{"formula": "BiGeTaO6", "sg": "P312", "case": "(0001) surface", "xc": "r²SCAN", "surface energy σ [J/m2]": 0.6}
{"formula": "(001) monoclinic Ag47S24I surface", "sg": "No. 10", "xc": "r²SCAN", "surface energy σ [J/m2]": 0.3}
{"formula": "(001) o-LuFeO3 surface", "xc": "r2SCAN+U", "surface energy σ [J/m2]": 1.6}
{"formula": "Nb9Sn4C6", "sg": "R-3m", "case": "(0001) surface", "xc": "r2SCAN+rVV10", "surface energy σ [J/m2]": 0.5}
{"formula": "(103) orthorhombic Sc2TeS2 surface", "sg": "No. 71", "xc": "r2SCAN+rVV10", "surface energy σ [J/m2]": 0.6}
{"formula": "(110) L12 Pd3Ag surface", "xc": "r²SCAN", "surface energy σ [J/m2]": 1.6}
{"formula": "(101) tetragonal Mn8Pt7Si surface", "sg": "No. 139", "xc": "r²SCAN", "surface energy σ [J/m2]": 1.8}
{"formula": "(001) orthorhombic Nb3Cu2Ag2 surface", "sg": "No. 69", "xc": "r²SCAN", "surface energy σ [J/m2]": 0.8}
{"formula": "(001) triclinic LiVMoO6 surface", "sg": "No. 2", "xc": "r²SCAN", "surface energy σ [J/m2]": 0.3}
{"formula": "Mg3ZnN", "sg": "Pm-3m", "case": "(310) surface", "xc": "r²SCAN", "surface energy σ [J/m2]": 1.1}
{"formula": "ScGa2", "sg": "Imma", "case": "(103) surface", "xc": "r²SCAN", "surface energy σ [J/m2]": 1.1}
{"formula": "(0001) rhombohedral CoRh4Pd2 surface", "sg": "No. 166", "xc": "GGA-PBEsol", "surface energy σ [J/m2]": 1.6}